Calculated properties

diffusion of the pair of substitutional P and a vacancy on Ni sites in bulk CsCl-type NiAl by RPBE (remark: not checked against measurements; a path might leave an antisite behind) => E_mig 1.82 eV
ruthenium monosilicide (space group Pm-3m, cubic), vacancy-mediated migration of Ni, Ru-site substitutional–vacancy pair, vacancy also on the Ru site by PBEsol on r2SCAN geometries (remark: not checked against measurements; an upper bound; activation energies built on it missed their lab check) => E_m (3D) 3.64 eV, E_saddle,max (solute hops) − E_min (solute–vacancy pair) 2.22 eV